DFT results

Si(100)-(2×1), with one Cl on each dimer atom versus amorphous SiO2 with 4.1 OH per nm², initial uptake of Ge2H6 with no inhibitor, precursor at 10 Pa by transition-state theory on ωB97M-V//r2SCAN+rVV10 (no better than guessing on published processes) (remark: r2SCAN+rVV10 missed its lab check on sticking probabilities; first steps on ideal surfaces, not a film's selectivity; one patch of a glass that a learned potential made; the limits are for a further step that takes 1 s or no time; the slab has a lower form; this approach missed its lab check on selectivity; uptake on Cl-terminated Si may be too low) → lower bound on log10 of the ratio of the uptake rate on Cl-terminated Si to that on SiO$_{2}$ at 400 °C -6.5, lower bound on log10 of the ratio of the uptake rate on Cl-terminated Si to that on SiO$_{2}$ at 500 °C -7.3, lower bound on log10 of the ratio of the uptake rate on Cl-terminated Si to that on SiO$_{2}$ at 600 °C -8.0, high end of the range of log10(rate of uptake on Si with Cl termination / rate on SiO$_{2}$) at 400 °C 0.0, high end of the range of log10(rate of uptake on Si with Cl termination / rate on SiO$_{2}$) at 500 °C 0.0, high end of the range of log10(rate of uptake on Si with Cl termination / rate on SiO$_{2}$) at 600 °C 0.0